Compound, Symmetry, Case, Method, Remark, "ΔE/interstitial, DFT-search starting site minus original starting site [eV]"
Al3Sc, Pm-3m, "hydrogen atoms inserted at random interstitial positions, concentration of 2.9 per 100 lattice sites, starting from the MLIP-selected site", LDA on PBEsol geometries, the interstitials may not be on their most stable site, -0.07